{"formula": "low-density amorphous structure of InGaZnO₄ at 4.75 grams per cubic centimetre", "case": "O atom (bonded to 1 In and 2 Zn; 3.53 Å from the defect) at an O vacancy holding one H (charge -1; as H on metal; the missing O was bonded to 1 In, 1 Ga and 1 Zn; nearest metals In at 1.7 Å, Zn at 1.8 Å, Ga at 2.3 Å, In at 3.7 Å and In at 4.2 Å)", "xc": "LAK on r²SCAN geometries", "remark": "such values missed their lab check; a learned potential made the glass; metals trap two of the electrons, and in HSE06 such forms are almost never as stable as charge +1; the sign means little, as η is near 1", "NQCC C_Q for ¹⁷O [MHz]": -4.74}